| Formula | Symmetry | Case | Theory | Remark | Net magnetic moment [μB per atom] | experiment |
|---|---|---|---|---|---|---|
| rhombohedral Mn₂Ag₂NiO₆ | R3, rhombohedral | - | B1WC | - | 0.18 | - |
| tetragonal FeHgC₄N₄S₄ | I4̄, tetragonal | - | MS-B86bl | - | 0.29 | - |
| trigonal ordered WVS₀.₅Te₃.₅ | P3m1, trigonal | +1% equibiaxial strain in (0001) | TM | - | 0.16 | - |
| orthorhombic Ag₆Ti₂HfMg₃ | Cmmm, orthorhombic | - | HSE | - | 0.31 | - |
| tetragonal PbNi₆Cr | P4/mmm, tetragonal | - | r²SCAN | - | 0.26 | - |
| orthorhombic Ni₄Pd₅ | Immm, orthorhombic | AFM, alternating (100) planes | GGA-PBEsol | - | 0.00 | - |
| tetragonal NiCo₂Mn | I4̄m2, tetragonal | - | GGA-PBEsol | - | 0.93 | - |
| rhombohedral RhNaF₆ | R3̄, rhombohedral | (0001)-plane biaxial strain: +1%, cell clamped out of plane | r²SCAN | - | 0.25 | - |
| NpAsTe | P4/nmm | - | HSE | - | 1.16 | - |
| orthorhombic Au₃Ni₄Co | Cmmm, orthorhombic | - | r²SCAN | - | 0.57 | - |
| monoclinic PtVHfS₆ | Cm, monoclinic | - | BEEF-vdW | - | 0.11 | - |
| tetragonal Pt₂USi₂ | I4/mmm, tetragonal | - | DFT-LDA | - | 0.00 | - |
| cubic Mn₂U | Fd3̄m, cubic | - | optPBE-vdW | doubtful | 0.61 | - |
| K2NiPbO4 | P2/m | - | GGA-PBEsol | - | 0.25 | - |
| schneiderhöhnite (Fe₄As₅O₁₃) | - | - | HISS | not the ground state | 0.86 | - |
| NpNi2Si2 | I4/mmm | - | GGA-PBEsol | not the ground state | 0.70 | - |
| rhombohedral Cr₂Hf₃C₄N | R3m, rhombohedral | - | GGA-PBEsol | doubtful | 0.06 | - |
| tetragonal AuRh₆Cr | P4/mmm, tetragonal | - | r²SCAN | - | 0.10 | - |
| tetragonal GaNi₇ | I4/mmm, tetragonal | - | HSE | - | 0.64 | - |
| hexagonal Sn₂In₃AlMn₆Zr | P6̄m2, hexagonal | AFM, alternating (101̄1) planes | MS-PBEl | - | 0.00 | - |
| monoclinic AgRhP₂O₈ | C2/m, monoclinic | +2% equibiaxial strain in (001) | HSE | - | 0.00 | - |
| tetragonal Fe₅ZrMn₄ | P4/mmm, tetragonal | under 6 GPa pressure | N12 | - | 1.25 | - |
| tetragonal RuSrO₃ | I4/mcm, tetragonal | +1.2% equibiaxial strain in (100) | vdW-DF-C09 | - | 0.32 | unstrained RuSrO3 (GdFeO3-type orthorhombic perovskite, Pnma): saturation moment per atom = 0.32 μB (approximate) |
| tetragonal Cu₅NiPt₄ | P4/mmm, tetragonal | (001)-plane biaxial strain: +2%, cell clamped out of plane | DFT-LDA | - | 0.05 | - |